Calculated properties

Compound & Case & Method & Remark & Result \\
\hline
amorphous HfO2 with 6.7 OH per nm² & reaction O-H* + Ru(EtCp)2 → O-Ru(EtCp)* + EtCpH (Ru(EtCp)2 = bis(ethylcyclopentadienyl)ruthenium) at a full inhibitor layer of (dimethylamino)trimethylsilane (bound by SiMe3(NMe2) + H* → SiC3H9* + C2H7N; 2.5 per nm²), less one molecule per cell,, 1.19 nm² cell, gas at 10 Pa & transition-state theory on ωB97M-V//r²SCAN+rVV10 & not checked against measurements; from a constrained structure, not a true saddle; one patch of a glass that a learned potential made; with estimated vibrations & log10 of the net rate per site in s⁻¹ at 150 °C, ignoring competing reactions -20.5; log10 of the net rate per site in s⁻¹ at 250 °C, ignoring competing reactions -16.9; log10 of the net rate per site in s⁻¹ at 350 °C, ignoring competing reactions -14.5 \\
amorphous Si3N4 with surface densities of 4.3 NH2 and 4.3 NH per nm² & reaction N-[C4H8O]* + Hf(OtBu)4 → N-Hf(OtBu)3* + [C4H8O]OtBu* (Hf(OtBu)4 = tetrakis(tert-butoxo)hafnium) at a full inhibitor layer of butanal (bound by butanal → C4H8O*; 0.9 per nm²), 1.16 nm² supercell, gas pressure 10 Pa & transition-state theory on optB88-vdW//r²SCAN+rVV10 & not checked against measurements; a higher saddle may lie on the way; an unconfirmed saddle; crowded by its periodic images; its edge-sharing tetrahedra may be unusually reactive; one patch of a glass that a learned potential made; the product can fall back, so it assumes a further step that takes 1 s; the slab has a lower form; with estimated vibrations & log10 of the net rate per site in s⁻¹ at 150 °C, ignoring competing reactions -20.4; log10 of the net rate per site in s⁻¹ at 250 °C, ignoring competing reactions -17.3; log10 of the net rate per site in s⁻¹ at 350 °C, ignoring competing reactions -17.5 \\
amorphous Al2O3 surface bearing 7.2 OH groups per nm² & reaction O-H* + Mo(PhEt)2 → O-Mo(PhEt)(PhEt·H)* (Mo(PhEt)2 = bis(ethylbenzene)molybdenum) at a full inhibitor layer of acetic acid (bound by AcOH + OH* → C2H3O2* + H2O; 5.4 per nm²), less one molecule per cell,, 1.11 nm² supercell, gas pressure 10 Pa & transition-state theory on optB88-vdW//r²SCAN+rVV10 & not checked against measurements; a surface atom is drawn up, over an unknown barrier; an unconfirmed saddle; one patch of a glass that a learned potential made; the product can fall back, so it assumes a further step that takes 1 s; the reference layer relaxed to a lower form; the slab has a lower form; with estimated vibrations & log10 of the net rate per site in s⁻¹ at 150 °C, ignoring competing reactions -29.8; log10 of the net rate per site in s⁻¹ at 250 °C, ignoring competing reactions -27.2; log10 of the net rate per site in s⁻¹ at 350 °C, ignoring competing reactions -25.5 \\
amorphous SiO2 surface bearing 4.1 OH groups per nm² & reaction O-H* + MoO2Br2 → O-MoO2Br* + HBr at a full inhibitor layer of acetic acid (bound by AcOH + OH* → C2H3O2* + H2O; 3.4 per nm²), less one molecule per cell,, 1.45 nm² supercell, gas pressure 10 Pa & transition-state theory on r²SCAN+rVV10 & not checked against measurements; one patch of a glass that a learned potential made; the slab has a lower form; with estimated vibrations & log10 of the net rate per site in s⁻¹ at 250 °C, ignoring competing reactions -1.0; log10 of the net rate per site in s⁻¹ at 400 °C, ignoring competing reactions -0.9; log10 of the net rate per site in s⁻¹ at 550 °C, ignoring competing reactions -0.9 \\
bare (100) face of TiN & reaction [C4H9O3P]H* + RuCp2 → [C4H9O3P]Ru(C5H5)* + CpH (RuCp2 = bis(cyclopentadienyl)ruthenium) at a full inhibitor layer of butylphosphonic acid (bound by BuPO3H2 → PC4H10O3* + ½ H2; 5.6 per nm²), 1.78 nm² supercell, gas pressure 10 Pa & transition-state theory on optB88-vdW//r²SCAN+rVV10 & not checked against measurements; from a constrained structure, not a true saddle; its electronic state is in doubt; the final products' energy is unknown; with estimated vibrations & log10 of the net rate per site in s⁻¹ at 150 °C, ignoring competing reactions -100.4; log10 of the net rate per site in s⁻¹ at 250 °C, ignoring competing reactions -81.2; log10 of the net rate per site in s⁻¹ at 350 °C, ignoring competing reactions -68.1 \\
bare Ru(0001) & reaction HfCp2Me2 → C12H15Hf* + H* (by C-H scission; HfCp2Me2 = bis(cyclopentadienyl)dimethylhafnium) at a full inhibitor layer of pyridine (bound by pyridine → pyridine*; 2.5 per nm²), 1.57 nm² cell, gas at 10 Pa & transition-state theory on optB88-vdW//r²SCAN+rVV10 & not checked against measurements; assumes that the H is carried off; the inhibitors move aside, over an unknown barrier; with estimated vibrations & log10 of the net rate per site in s⁻¹ at 150 °C, ignoring competing reactions -13.1; log10 of the net rate per site in s⁻¹ at 250 °C, ignoring competing reactions -11.3; log10 of the net rate per site in s⁻¹ at 350 °C, ignoring competing reactions -10.0 \\
clean W(110) & reaction SiH3(NSi2H6) → SiH2(NSi2H6)* + H* at a full inhibitor layer of aniline (bound by aniline → C6H6N* + ½ H2; 2.0 per nm²), less one molecule per cell,, 1.48 nm² supercell, gas pressure 10 Pa & transition-state theory on r²SCAN+rVV10 & not checked against measurements; assumes that the H is carried off; with estimated vibrations & log10 of the net rate per site in s⁻¹ at 150 °C, ignoring competing reactions 4.4; log10 of the net rate per site in s⁻¹ at 250 °C, ignoring competing reactions 4.3; log10 of the net rate per site in s⁻¹ at 350 °C, ignoring competing reactions 4.3 \\
clean Mo(110) & reaction [C6H17N2Si]* + MoCp2H2 → H* + [C6H17N2Si]MoH(C5H5)2* (MoCp2H2 = bis(cyclopentadienyl)dihydridomolybdenum) at a full inhibitor layer of bis(dimethylamino)dimethylsilane (bound by SiMe2(NMe2)2 → SiC6H17N2* + ½ H2; 2.0 per nm²), 1.54 nm² supercell, gas pressure 10 Pa & transition-state theory on r²SCAN+rVV10 & not checked against measurements; a structure isn't fully relaxed; from a constrained structure, not a true saddle; other bonds change too; the final products' energy is unknown; with estimated vibrations & log10 of the net rate per site in s⁻¹ at 150 °C, ignoring competing reactions -30.1; log10 of the net rate per site in s⁻¹ at 250 °C, ignoring competing reactions -24.6; log10 of the net rate per site in s⁻¹ at 350 °C, ignoring competing reactions -20.8 \\